Simulation summary

[PBEsol on HSE06 geometries] beta-Si3N4, (P_{Si} + Vac_{N}) complex, charge -3, spin 1/2, on the N site with 3 Si at a mean 1.74 Å, about Cs symmetry (remark: its atoms moved far from the named sites): net spin on all the N atoms = 0.36 electrons, net spin on all the P atoms = 0.49 electrons, net spin on all the Si atoms = 0.15 electrons